{"compound": "CaMg2Cu4", "system": "slab model of the (100) surface, ca. 8 Å thick, in the ordered crystal's own setting", "method": "vdW-DF3-opt1", "remark": "doubtful", "DOS within ~0.2 eV of EF [states/eV per atom]": 0.343}
{"compound": "Nb", "space_group": "Fd-3m", "system": "(111) facet, 6.6 Å thin film", "method": "WC", "DOS within ~0.2 eV of EF [states/eV per atom]": 1.013}
{"compound": "TaMn4Al3", "space_group": "P4/mmm", "system": "(110) facet, 10.6 Å thin film", "method": "SOGGA", "DOS within ~0.2 eV of EF [states/eV per atom]": 0.879, "spin polarization around the Fermi energy [%]": -45.08, "highest spin moment of any atom [Bohr magnetons]": 3.111}
{"compound": "CaCoNiSi2", "space_group": "I-4m2", "system": "(100) surface, 7.7 Å film", "method": "r²SCAN+rVV10", "remark": "doubtful: the cells may differ in a second way, such as a distortion that only some of them made, so their differences needn't come from the stated change", "DOS within ~0.2 eV of EF [states/eV per atom]": 0.646}
{"compound": "Sc2Pt5Zn", "space_group": "Pbam", "system": "(100) facet, 13.9 Å thin film", "method": "r²SCAN+SOC", "DOS within ~0.2 eV of EF [states/eV per atom]": 0.295}
{"compound": "ordered Hf1.5Ti0.5Pd", "space_group": "P4mm", "system": "(110) facet, 9.1 Å thin film", "method": "PBEsol", "DOS within ~0.2 eV of EF [states/eV per atom]": 1.071}
{"compound": "Co2C", "space_group": "Pnnm", "system": "(001) facet, 7.1 Å thin film", "method": "PBEsol", "DOS within ~0.2 eV of EF [states/eV per atom]": 1.096, "spin polarization around the Fermi energy [%]": -52.44, "highest spin moment of any atom [Bohr magnetons]": 1.057}
{"compound": "ScAuZnAl", "system": "slab model of the (110) surface, around 9 angstroms thick, outermost zinc swapped out for mercury", "method": "r2SCAN", "DOS within ~0.2 eV of EF [states/eV per atom]": 0.361}
{"compound": "CrPdP", "space_group": "P-62m", "system": "(10-10) facet, 21.9 Å thin film", "method": "HISS", "DOS within ~0.2 eV of EF [states/eV per atom]": 0.163, "spin polarization around the Fermi energy [%]": 7.29, "highest spin moment of any atom [Bohr magnetons]": 3.714}
{"compound": "ordered ZrIn0.5Al0.5", "space_group": "I-4m2", "system": "(100) facet, 6.2 Å thin film", "method": "HSE06", "DOS within ~0.2 eV of EF [states/eV per atom]": 0.794}
{"compound": "MgCu2Zn4", "space_group": "R-3m", "system": "(0001) facet, 12.4 Å thin film", "method": "PBEsol", "DOS within ~0.2 eV of EF [states/eV per atom]": 0.298}
{"compound": "CuInSn", "system": "slab model of the (101) surface, approx. thickness: 11 Å, orientation: {111} (parent cubic basis), substitution: Au for outermost In", "method": "HSE06", "DOS within ~0.2 eV of EF [states/eV per atom]": 0.403}
{"compound": "TlSe-type In0.5Ga0.5Se", "space_group": "I4/mcm", "system": "(100) facet, 12.2 Å thin film", "method": "HISS", "DOS within ~0.2 eV of EF [states/eV per atom]": 0.100}
{"compound": "Ta5NbW6", "space_group": "Immm", "system": "(001) facet, 20.4 Å thin film", "method": "PBEsol", "DOS within ~0.2 eV of EF [states/eV per atom]": 0.763}
{"compound": "TiZrTaSe6", "space_group": "R3", "method": "vdW-DF-cx", "DOS within ~0.2 eV of EF [states/eV per atom]": 0.437}
{"compound": "Mg4Ga2N", "space_group": "I41/amd", "system": "(110) surface, 7.5 Å film", "method": "HSE06", "remark": "doubtful", "DOS within ~0.2 eV of EF [states/eV per atom]": 0.355}
{"compound": "V3Mo4", "space_group": "I4/mmm", "system": "(100) surface, 4.6 Å film", "method": "HSE06", "DOS within ~0.2 eV of EF [states/eV per atom]": 0.726}
{"compound": "Nb2CuSi2", "space_group": "Immm", "method": "HSE03", "DOS within ~0.2 eV of EF [states/eV per atom]": 0.382}
{"compound": "La2Au", "space_group": "Pnma", "system": "(001) facet, 9.4 Å thin film", "method": "HSE03", "DOS within ~0.2 eV of EF [states/eV per atom]": 1.055}
{"compound": "HfNbSnS6", "space_group": "P312", "system": "2D form, 1 monolayer", "method": "rev-vdW-DF2", "DOS within ~0.2 eV of EF [states/eV per atom]": 0.259}
{"compound": "Mg3Ga", "space_group": "P-6m2", "system": "(11-20) facet, 4.8 Å thin film", "method": "HISS", "DOS within ~0.2 eV of EF [states/eV per atom]": 0.326}
{"compound": "LiLaSn2", "space_group": "Cmcm", "method": "r2SCAN", "DOS within ~0.2 eV of EF [states/eV per atom]": 0.276}
{"compound": "YRh2B2C", "space_group": "I4/mmm", "system": "(100) facet, 9.4 Å thin film", "method": "PBEsol", "DOS within ~0.2 eV of EF [states/eV per atom]": 0.312}
{"compound": "Ti2Se3", "space_group": "P21/m", "method": "GAM", "DOS within ~0.2 eV of EF [states/eV per atom]": 0.583}